compound & symmetry & case & theory & remark & result \\
\hline
Na$_{5}$LiS$_{6}$ & Amm2 & pressurized to 0.5 GPa & PBE & - & calculated electronic band gap 0.73 eV \\
Al$_{2}$NP & P$\bar{6}$m2 & - & LDA & - & calculated electronic band gap 0.30 eV \\
YScGa$_{2}$O$_{6}$ & P2$_{1}$/c & under biaxial strain of -3% in the (001) plane & PBEsol & - & maximum first-shell bond length around oxygen 2.223 Å; strain along the (001) plane normal 4.182 % \\
Cd$_{3}$Zn$_{3}$STe$_{5}$ & Cm & under biaxial strain of -0.5% in the (001) plane & PET-OMAD-S (machine-learned potential) & - & V/N 29.1 A^3/atom \\
Mo$_{5}$B$_{6}$ & Cmmm & under biaxial strain of +3% in the (010) plane & PBEsol & - & average DOS within approximately ±0.4 eV of the Fermi level 0.445 states/eV per atom; E$_{strain}$ 31.18 meV per atom; mean biaxial stress (tension positive) 16.21 GPa \\
ZrVN$_{2}$ & P4/mmm & - & LDA & doubtful & magnetization M 0.11 μ_B/atom \\
Ag$_{4}$CuNiGe$_{2}$ & Pmm2 & - & PW91 & - & average DOS within approximately ±0.2 eV of the Fermi level 0.352 states/eV per atom \\
MnB$_{2}$ & P6/mmm & under biaxial strain of +2.25% in the (0001) plane & PBEsol & doubtful & E$_{strain}$ 13.47 meV per atom \\